Computed values

| formula | space group | system | functional | remark | surface energy [J/m²] |
|---|---|---|---|---|---|
| Hf4MnRh3(110) surface | P4/mmm | 9.1 Å thick layer | r²SCAN | - | 1.9 |
| FeNi5(110) surface | P4/mmm | 3.5 Å thick layer | MACE-MPA-0 (machine-learned potential) | - | 2.2 |
| MgRh2Si(110) surface | Fm-3m | 4.2 Å thick layer | GGA-PBEsol | - | 1.5 |
| MgSbSe2Br(110) surface | C2/m | 11.3 Å thick layer | SevenNet-0 (machine-learned potential) | - | 0.1 |
| RuH(110) surface | Fm-3m | 9.8 Å thick layer | r²SCAN | - | 2.4 |
| BaAg2SiSe2Te2(110) surface | Fmm2 | 7.3 Å thick layer | GGA-PBEsol | - | 0.2 |
| ScHfP2(10-10) surface | R-3m | 4.2 Å thick layer | optB88-vdW | doubtful: it includes the strain energy of another functional's geometry | 1.6 |
| YNi4GaAl2(11-20) surface | R-3m | 6.0 Å thick layer | HISS | doubtful: it includes the strain energy of another functional's geometry | 1.7 |
| Nb2RhAu2(110) surface | Immm | 9.3 Å thick layer | MS-PBEl | doubtful: it includes the strain energy of another functional's geometry | 1.8 |
| KGa(010) surface | Pnma | 8.9 Å thick layer | r²SCAN | - | 0.5 |
| Mn2Zn5(001) surface | C2/c | 10.2 Å thick layer | r2SCAN+rVV10 | not the ground state; doubtful: it includes the strain energy of another functional's geometry | 1.6 |
| In3Te | R-3m | (11-20) surface, 8.2 Å film | r2SCAN+SOC | - | 0.3 |